Computed values

Within RPBE, an S vacancy near the a-HfO$_2$/monolayer-MoS$_2$ interface (1.5 Å into the monolayer MoS2 from interface 2, total charge 0, reaction: the S vacancy + H2 → 2 H on its cations) (remark: one path at one site in one model; not checked against measurements) is found to have a forward reaction barrier of 0.56 eV, a reverse energy barrier of 0.82 eV and a reaction energy of -0.26 eV.
a Si dangling bond (backed by three O) near the interface of SiO2 on Si(001) (model 2) (2.6 Å into the amorphous SiO2 from interface 1, total charge 0, reaction: Si-Cl + H2O → Si-OH + HCl) was studied in r²SCAN (remark: one path at one site in one model; not checked against measurements), where its forward reaction barrier equals 1.13 eV, its reverse energy barrier equals 1.55 eV and its reaction energy equals -0.42 eV.
an O vacancy close to the o-HfO$_2$(100)/a-SiO$_2$ heterointerface (1.9 Å into the amorphous SiO2 from interface 1, total charge +1, reaction: Si-H-Si → Si-Si + H on a nearby anion) was studied in r²SCAN (remark: one path at one site in one model; not checked against measurements), where its forward reaction barrier equals 1.50 eV, its reverse energy barrier equals 3.32 eV and its reaction energy equals -1.81 eV.
DB_As (back bonds to 2 Ga + 1 Al) near the Al$_2$O$_3$/GaAs interface on the As-terminated (001) face of GaAs (1.0 Å into the GaAs from interface 2, the lower As-terminated (001) face of GaAs against Al2O3, total charge 0, reaction: As-H + H2O → As-OH + H2) was studied in RPBE (remark: one path at one site in one model; more than one step, with one saddle converged; not checked against measurements), where its forward reaction barrier equals 2.27 eV and its reverse energy barrier equals 2.58 eV.
an O dangling bond (backed by one Si) near the interface of SiO2 on Si0.5Ge0.5(001) strained to Si (5.3 Å into the amorphous SiO2 from interface 1, total charge 0, reaction: O-H + H′2 → O-H′ + HH′) was studied in RPBE (remark: one path at one site in one model; the reactants have a lower arrangement; the same calculation in HSE06 missed its lab check), where its forward reaction barrier equals 2.61 eV.
Within r2SCAN+rVV10, an O dangling bond (backed by one Hf) near the interface of amorphous HfO$_2$ on monolayer WS$_2$ (1.4 Å into the amorphous HfO2 from interface 1, total charge 0, reaction: O-H → bare O + H on a nearby anion) (remark: one path at one site in one model; not checked against measurements) is found to have a forward reaction barrier of 0.69 eV.
a vacant N site close to the coherent, pseudomorphic Al$_{0.25}$Ga$_{0.75}$N/GaN(0001) interface (3.5 Å into the Al0.25Ga0.75N from interface 1, the Ga face, (0001), of GaN against Al0.25Ga0.75N, total charge +1, reaction: the N vacancy + H2 → 2 H on its cations) was studied in r²SCAN (remark: one path at one site in one model; the H2 is bound to the site; not checked against measurements), where its forward reaction barrier equals 0.14 eV, its reverse energy barrier equals 1.84 eV and its reaction energy equals -1.70 eV.
near-interface O vacancy in Si$_4$O$_5$N$_2$/Si(001) (0.8 Å into the amorphous Si4O5N2 from interface 1, total charge 0, reaction: among the atoms of Si-Si + HF, a step that breaks F-H and forms Si-F and Si-H) was studied in r2SCAN+rVV10 (remark: one path at one site in one model; a more direct path may be much lower; an end point may not be fully relaxed; may include a change elsewhere in the stack; the climb out of an intermediate well exceeds this barrier; more than one step, with one saddle converged; not checked against measurements), where its forward reaction barrier equals 0.15 eV.
a Ge dangling bond (backed by two Ge and one Si) near the interface of SiO2 on relaxed Si0.25Ge0.75(001) (0.5 Å into the Si0.25Ge0.75 from interface 2, total charge 0, reaction: Ge-H → bare Ge + H in a nearby bond) was studied in HSE (remark: one path at one site in one model; more than one step, with one saddle converged; this method missed its lab check), where its forward reaction barrier equals 2.12 eV and its reverse energy barrier equals 0.72 eV.
Within RPBE, an O vacancy near the SiO$_2$/Si$_{0.75}$Ge$_{0.25}$(001) interface, with Si$_{0.75}$Ge$_{0.25}$ strained to Si (0.9 Å into the Si0.75Ge0.25 from interface 1, total charge 0, reaction: Si-Si + HCl → Si-Cl + H-Si) (remark: one path at one site in one model; an end point may not be fully relaxed; more than one step, with one saddle converged; not checked against measurements) is found to have a forward reaction barrier of 0.61 eV and a reverse energy barrier of 1.46 eV.
a regular Si-O bond near the interface of HfO$_2$ on Si(001) (0.1 Å into the Si from interface 2, the lower (001) face of Si against HfO2, total charge 0, reaction: Si-O + H2 → Si-H + H-O) was studied in RPBE (remark: one path at one site in one model; not checked against measurements), where its forward reaction barrier equals 2.26 eV.
Within HISS, an O vacancy near the interface of SiO$_2$ on the polar faces of GaN (1.8 Å into the amorphous SiO2 from interface 2, the N face, (000-1), of GaN against SiO2, total charge +1, reaction: H in the O vacancy → the vacancy + H on a nearby anion) (remark: one path at one site in one model; not checked against measurements) is found to have a forward reaction barrier of 1.58 eV, a reverse energy barrier of 1.09 eV and a reaction energy of 0.49 eV.
a Ga dangling bond (backed by two As and one O) near the interface of Al2O3 on cation-terminated In0.5Ga0.5As(001) (0.5 Å into the In0.5Ga0.5As from interface 1, the upper cation-terminated (001) face of In0.5Ga0.5As against Al2O3, total charge 0, reaction: Ga-H → H in one of that atom's back bonds) was studied in HSE (remark: one path at one site in one model; the bonds that change differ from those named; not checked against measurements), where its forward reaction barrier equals 1.40 eV, its reverse energy barrier equals 0.10 eV and its reaction energy equals 1.30 eV.
Within HSE, an O vacancy near the amorphous SiO$_2$/β-Ga$_2$O$_3$(-201) interface (5.1 Å into the amorphous SiO2 from interface 1, total charge 0, reaction: Si-Si + H2O → Si-OH + H-Si) (remark: one path at one site in one model; an end point may not be fully relaxed; not checked against measurements) is found to have a forward reaction barrier of 1.22 eV, a reverse energy barrier of 2.53 eV and a reaction energy of -1.30 eV.
a regular C-O bond near the SiO$_2$/4H-SiC(1-100) interface (0.4 Å into the amorphous SiO2 from interface 1, total charge 0, reaction: C-O + H2O → C-OH + H-O) was studied in r2SCAN+rVV10 (remark: one path at one site in one model; may include a change elsewhere in the stack; the reactants have a lower arrangement; not checked against measurements), where its forward reaction barrier equals 1.83 eV.
a threefold-coordinated Si atom with one dangling bond and three Si neighbours, near the interface between Al$_2$O$_3$ and Si(001) (0.5 Å into the Si from interface 2, the lower (001) face of Si against Al2O3, total charge 0, reaction: among the atoms of Si• + HCl, a step that breaks O-H) was studied in RPBE (remark: one path at one site in one model; a more direct path may be much lower; the start was held apart, and is no minimum; more than one step, with one saddle converged; the start differs between HSE06 and r2SCAN; not checked against measurements), where its forward reaction barrier equals 0.52 eV.
Within r2SCAN+rVV10, a regular Si-O bond near the interface of HfO2/nitrided SiO2 on Si(001) (1.4 Å into the amorphous SiO2 from interface 2, the first interface of SiO2 with HfO2, total charge 0, reaction: Si-O + H2O → Si-OH + H-O) (remark: one path at one site in one model; the reactants have a lower arrangement; not checked against measurements) is found to have a forward reaction barrier of 1.04 eV and a reaction energy of 0.63 eV.
O-vacancy defect near the interface of an amorphous Al$_2$O$_3$ film on amorphous SiO$_2$ (1.2 Å into the amorphous Al2O3 from interface 2, total charge +1, reaction: H in the O vacancy → the vacancy + H on a nearby anion) was studied in HSE (remark: one path at one site in one model; may include a change elsewhere in the stack; more than one step, with one saddle converged; not checked against measurements), where its forward reaction barrier equals 2.60 eV and its reverse energy barrier equals 1.34 eV.
a Ga dangling bond (backed by three N) near the interface of SiO2 on the polar faces of Al0.25Ga0.75N (0.6 Å into the Al0.25Ga0.75N from interface 1, the metal face, (0001), of Al0.25Ga0.75N against SiO2, total charge 0, reaction: among the atoms of Ga-H + H2O, a step that breaks Ga-H, Ga-O and O-H and forms Al-O, Ga-O and H-H) was studied in RPBE (remark: one path at one site in one model; a more direct path may be much lower; may include a change elsewhere in the stack; not checked against measurements), where its forward reaction barrier equals 1.10 eV and its reverse energy barrier equals 0.23 eV.
a Si dangling bond (backed by two Ge and one Si) near the interface of HfO2/SiO2 on Si0.75Ge0.25(001) strained to Si (0.6 Å into the Si0.75Ge0.25 from interface 4, the lower (001) face of Si0.75Ge0.25 against SiO2, total charge 0, reaction: Si-H + H2O → Si-OH + H2) was studied in r2SCAN+rVV10 (remark: one path at one site in one model; not checked against measurements), where its forward reaction barrier equals 1.54 eV, its reverse energy barrier equals 1.71 eV and its reaction energy equals -0.17 eV.
Within HSE, an O vacancy near the amorphous Al$_2$O$_3$/β-Ga$_2$O$_3$(-201) interface (1.4 Å into the amorphous Al2O3 from interface 1, total charge +2, reaction: H in the O vacancy + H on a nearby anion → the vacancy + H2) (remark: one path at one site in one model; not checked against measurements) is found to have a forward reaction barrier of 1.24 eV, a reverse energy barrier of 0.51 eV and a reaction energy of 0.73 eV.
Within HSE, a non-defective O atom near the GeO$_2$/Ge(001) interface (0.6 Å into the amorphous GeO2 from interface 1, total charge +1, reaction: H in a bond of the channel → H on the interface's O) (remark: one path at one site in one model; an end point may not be fully relaxed; more than one step, with one saddle converged; the path dips below its start; the reactants have a lower arrangement; not checked against measurements) is found to have a forward reaction barrier of 0.76 eV.
a threefold-coordinated Ge atom with one dangling bond and three Ge neighbours, near the interface between SiO$_2$ and Ge(001) (1.1 Å into the Ge from interface 2, total charge 0, reaction: Ge• + HF → Ge-F + H) was studied in RPBE (remark: one path at one site in one model; a route with other bond changes is lower; not checked against measurements), where its forward reaction barrier equals 2.32 eV and its reverse energy barrier equals 0.24 eV.
a vacant oxygen site near the boundary between (001)-oriented SnO and its amorphous Al$_2$O$_3$ overlayer (1.7 Å into the amorphous Al2O3 from interface 1, total charge +1, reaction: H in the O vacancy → the vacancy + H on a nearby anion) was studied in HSE06+D3(BJ) (remark: one path at one site in one model; not checked against measurements), where its forward reaction barrier equals 2.22 eV.
an N-Si2Ga dangling bond near the polar Al$_{0.25}$Ga$_{0.75}$N/Si$_3$N$_4$ interfaces (1.4 Å into the amorphous Si3N4 from interface 1, the metal face, (0001), of Al0.25Ga0.75N against Si3N4, total charge 0, reaction: N-H + H′2 → N-H′ + HH′) was studied in RPBE (remark: one path at one site in one model; more than one step, with one saddle converged; not checked against measurements), where its forward reaction barrier equals 1.60 eV and its reverse energy barrier equals 1.60 eV.
Within r2SCAN+rVV10, a near-interface Ga dangling bond with three N back-bonds at HfO$_2$/GaN(0001) (0.7 Å into the GaN from interface 1, the Ga face, (0001), of GaN against HfO2, total charge 0, reaction: Ga-H + HF → Ga-F + H2) (remark: one path at one site in one model; not checked against measurements) is found to have a forward reaction barrier of 0.67 eV, a reverse energy barrier of 1.15 eV and a reaction energy of -0.47 eV.
a threefold-coordinated As with a dangling bond (bonded to three Ga) near the HfO$_2$/GaAs(110) interface (1.2 Å into the GaAs from interface 2, the lower (110) face of GaAs against HfO2, total charge 0, reaction: As• + H2O → As-OH + H) was studied in r²SCAN (remark: one path at one site in one model; the released atom ends up bonded, not free; an end point may not be fully relaxed; more than one step, with one saddle converged; the path dips below its start; not checked against measurements), where its forward reaction barrier equals 2.02 eV.
a regular Hf-O bond near the interface of the (100) face of orthorhombic Hf$_{0.5}$Zr$_{0.5}$O$_2$ on amorphous SiO$_2$ (0.2 Å into the orthorhombic Hf0.5Zr0.5O2 from interface 1, total charge 0, reaction: among the atoms of Hf-O + HF, a step that breaks Zr-O, Hf-O, Hf-O, Hf-O, Si-O and F-H and forms Zr-O, Hf-O, Hf-O, Si-F and O-H) was studied in HISS (remark: one path at one site in one model; a more direct path may be much lower; an end point may not be fully relaxed; not checked against measurements), where its forward reaction barrier equals 1.61 eV.
threefold-coordinated Ge atom bonded to two Ge and one O, close to the HfO$_2$/Ge(001) interface (0.4 Å into the Ge from interface 2, the lower (001) face of Ge against HfO2, total charge 0, reaction: Ge-H + H2O → Ge-OH + H2) was studied in HSE (remark: one path at one site in one model; an end point may not be fully relaxed; may include a change elsewhere in the stack; more than one step, with one saddle converged; the path dips below its start; not checked against measurements), where its forward reaction barrier equals 0.31 eV.
Within RPBE, an O vacancy near the interface of Al2O3 on In-terminated InAs(001) (0.4 Å into the amorphous Al2O3 from interface 1, the upper cation-terminated (001) face of InAs against Al2O3, total charge 0, reaction: the O vacancy + H2 → 2 H on its cations) (remark: one path at one site in one model; the H2 is bound to the site; an end point may not be fully relaxed; may include a change elsewhere in the stack; the path dips below its start; the reactants have a lower arrangement; not checked against measurements) is found to have a forward reaction barrier of 0.09 eV and a reaction energy of -0.67 eV.
DB_In (back bonds to 2 P + 1 O) near the Al$_2$O$_3$/InP interface on the In-terminated (001) face of InP (0.4 Å into the InP from interface 2, the lower cation-terminated (001) face of InP against Al2O3, total charge 0, reaction: In-H + H′2 → In-H′ + HH′) was studied in r2SCAN+rVV10 (remark: one path at one site in one model; not checked against measurements), where its forward reaction barrier equals 0.64 eV.
Within RPBE, an N dangling bond (backed by three Si) near the interface of Si3N4 on Si(111) (5.2 Å into the amorphous Si3N4 from interface 1, total charge 0, reaction: N-H + H′2 → N-H′ + HH′) (remark: one path at one site in one model; not checked against measurements) is found to have a forward reaction barrier of 1.45 eV, a reverse energy barrier of 1.46 eV and a reaction energy of 0.00 eV.